First-principles data

When α-nickel molybdate (+0.8% equibiaxial strain in (001)) is calculated with HSE06 (remark: doubtful), the mean electron mass is 3.92 m_e.

When C3H3FN2O3 in P21/m is calculated with HSE06+D3(BJ), the calculated smallest direct gap is 4.717 eV.